H_i in a-In-Hf-Zn-O (In:Hf:Zn = 3:1:2), electron chemical potential at the CBM, 18 sampled sites that can bind excess electrons / HSE06 (relaxed in HSE06) (remark: a learned potential made the glass; not checked against measurements) / percentage of sites with q = +1 as the lowest-energy charge state: 100 %